DFT results

hybrid DFT (HSE06) predicts that a (100) slab of intermetallic NbAu (space group Cmme, No. 67) (5.4 Å slab) (remark: doubtful: it includes the strain energy of another functional's geometry) has a surface energy of 1.79 J/m².